Computed values

Crystal	Space group	System	Theory	Remark	Result
FeCoB<sub>2</sub>	Amm2, orthorhombic	biaxially strained by +2% in the (100) plane	DFT-PBEsol	-	electronic density of states near the Fermi level (within about 0.2 eV) 0.649 states/eV per atom; mean magnitude of the group velocity on the Fermi surface 2.113 10⁵ m/s; degree of spin polarisation around E<sub>F</sub> -30.94 %; ⟨σ<sub>∥</sub>⟩ (tension positive) 7.762 GPa
Fe<sub>3</sub>Pd<sub>3</sub>Pt<sub>2</sub>Ni<sub>2</sub>	Pm, monoclinic	-	DFT-r2SCAN	-	electronic density of states near the Fermi level (within about 0.2 eV) 0.744 states/eV per atom; degree of spin polarisation around E<sub>F</sub> -58.37 %; largest on-site spin moment 3.244 μB
PdAu<sub>3</sub>Sb<sub>6</sub>	P3m1, trigonal	-	r2SCAN-L	-	electronic density of states near the Fermi level (within about 0.2 eV) 0.561 states/eV per atom
Eu4Sb2O	I4/mmm	-	DFT-PBEsol	doubtful: the average over energy may be far from the value at the Fermi level itself, and can even change the other way	electronic density of states near the Fermi level (within about 0.2 eV) 1.235 states/eV per atom
Mn<sub>4</sub>PtPdNi<sub>2</sub>	Cmmm, orthorhombic	P = 10 GPa	MVS	-	electronic density of states near the Fermi level (within about 0.2 eV) 0.413 states/eV per atom; degree of spin polarisation around E<sub>F</sub> -32.72 %; largest on-site spin moment 3.609 μB
HfNb<sub>2</sub>P	Cmcm, orthorhombic	P = 15 GPa	BEEF-vdW	-	electronic density of states near the Fermi level (within about 0.2 eV) 0.469 states/eV per atom
NbNi<sub>2</sub>	Immm, orthorhombic	-	DFT-PBEsol	-	electronic density of states near the Fermi level (within about 0.2 eV) 0.730 states/eV per atom; mean magnitude of the group velocity on the Fermi surface 3.954 10⁵ m/s; Voigt–Reuss–Hill shear modulus 68.19 GPa; Young's modulus (Voigt–Reuss–Hill average) 185.4 GPa; Poisson's ratio (Voigt–Reuss–Hill average) 0.359; longitudinal wave speed c<sub>L</sub> in a polycrystal 5.804 km s⁻¹
Y<sub>2</sub>TaNbSi<sub>2</sub>	P-4m2, tetragonal	-	DFT-HSE06	-	electronic density of states near the Fermi level (within about 0.2 eV) 0.894 states/eV per atom